| Formula | Symmetry | Method | Sizes of the largest moments within atomic spheres (Cu) [μB] |
|---|---|---|---|
| Sr2Cu5F14 | C2/c, #15 | hybrid DFT (HSE06) | 0.82 |